Simulation summary

We ran r2SCAN on a neutral Sr vacancy defect in SrCeN2 (#166) (28-atom cell) and found that its net spin moment of the cell is 2 μB and its largest spin moment on one atom is 0.224 μB.
We ran PBEsol on a neutral Sb vacancy defect in In3As2Sb (#186) (36-atom cell) (remark: doubtful: the moment doesn't fit the electron count, so bands are partly filled on this k-mesh) and found that its net spin moment of the cell is 0.712 μB and its largest spin moment on one atom is 0.062 μB.
We ran r2SCAN on a neutral F vacancy (site 1 of 3) in RbBeF3 (P212121) (40-atom cell) and found that its net spin moment of the cell is 1 μB and its largest spin moment on one atom is 0.051 μB.
We ran r2SCAN on Nb substituting for As in Ge2As2Te5 (#164) (1 in 8) and found that its net spin moment of the cell is 2 μB and its largest spin moment on one atom is 1.621 μB.
When N substituting for C in RbC2O2 (#2) (1 in 12) is calculated with LDA, the net spin moment of the cell is 1 μB and the largest spin moment on one atom is 0.294 μB.
When W substituting for Sr (5-fold site) in Sr5O4 (#87) (1 in 20) is calculated with PBEsol (remark: doubtful: the moment doesn't fit the electron count, so bands are partly filled on this k-mesh), the net spin moment of the cell is 1.63 μB and the largest spin moment on one atom is 1.059 μB.
We ran PBEsol on a neutral Sb vacancy defect (site 2 of 2) in Al6P3AsSb2 (#6) (24-atom cell) (remark: doubtful: the moment doesn't fit the electron count, so bands are partly filled on this k-mesh) and found that its net spin moment of the cell is 0.626 μB and its largest spin moment on one atom is 0.029 μB.
We ran r2SCAN on Cr substituting for Ca in scheelite-type calcium molybdenum oxide (#88) (1 in 4) and found that its net spin moment of the cell is 4 μB and its largest spin moment on one atom is 3.252 μB.
When a neutral Na vacancy (site 1 of 3) in Na2SO3 (P-3) (36-atom cell) is calculated with r2SCAN+rVV10, the net spin moment of the cell is 1 μB and the largest spin moment on one atom is 0.034 μB.
We ran r2SCAN on a neutral S interstitial in Mo2STe3 (P-6m2) (48-atom cell) (remark: doubtful) and found that its net spin moment of the cell is 0.125 μB and its largest spin moment on one atom is 0.082 μB.
We ran optB88-vdW on Zn substituting for Cu in K2CuNiF6 (#139) (1 in 4) and found that its net spin moment of the cell is 5 μB and its largest spin moment on one atom is 1.442 μB.
When a neutral Ru vacancy in RuAgF6 (R-3) (32-atom cell) is calculated with TASK, the net spin moment of the cell is 8 μB and the largest spin moment on one atom is 2.194 μB.